{"formula": "Q³ α-cristobalite SiO₂(101) surface (4.9 SiOH nm⁻²)", "case": "band of the O-H stretch of weakly hydrogen-bonded OH bonded to Si (one mode per cell) at the reacting site before the step O-Ru(C5H5)* + H2O + H2O → O-Ru(OH)* + CpH + H2O (earlier: RuCp2 binds at O-H and loses Cp as CpH), 1.6 nm² cell", "xc": "r2SCAN+rVV10", "remark": "such values missed their lab check in r2SCAN+rVV10", "harm. freq. [cm^-1]": 3684, "harmonic frequency with H replaced by D [cm^-1]": 2683}